Computed values

Cu₂Ga₃NiSc₂Zr (No. 46) by HSE (remark: doubtful: it includes the strain energy of another functional's geometry) → heat of formation -0.59 eV atom⁻¹
N₂Np (No. 225) by DFT-LDA → heat of formation -1.21 eV atom⁻¹
Sc₆Se₂Zn (No. 189) by OFR2 (remark: doubtful: it includes the strain energy of another functional's geometry) → heat of formation -0.78 eV atom⁻¹
WMoO4 (Amm2) by rev-vdW-DF2 → heat of formation -2.08 eV atom⁻¹
CdSnZn2Te4 (C2/m) by HSE (remark: doubtful: it includes the strain energy of another functional's geometry) → heat of formation -0.31 eV atom⁻¹
C₄CsCu₂K (No. 123) by SevenNet-0 (machine-learned potential) → heat of formation 0.20 eV atom⁻¹
LaIr2Zn2 (I4/mmm) by optB86b-vdW (remark: doubtful: it includes the strain energy of another functional's geometry) → heat of formation -0.38 eV atom⁻¹
LuPdAl (Pnma) by GGA-PBEsol → heat of formation -0.88 eV atom⁻¹
Sc6UO12 (R-3) by N12 (remark: doubtful: it includes the strain energy of another functional's geometry) → heat of formation -3.40 eV atom⁻¹
Cu₈Pt (No. 139) by r²SCAN → heat of formation -0.07 eV atom⁻¹
O₂Ta (No. 14) by HSE (remark: doubtful: it includes the strain energy of another functional's geometry) → heat of formation -2.70 eV atom⁻¹
CoIr₂RhY₂ (No. 12) by OFR2 (remark: doubtful: it includes the strain energy of another functional's geometry) → heat of formation -0.68 eV atom⁻¹